{"compound": "HfO2 (hafnium dioxide)", "space_group": "P42/nmc", "system": "B_Hf defect", "method": "HSE06", "remark": "the host's gap may be too narrow; not checked against measurements", "(3+/2+) level relative to the valence band maximum [eV]": 1.48, "(3+/2+) level's depth below the conduction band minimum [eV]": 4.83}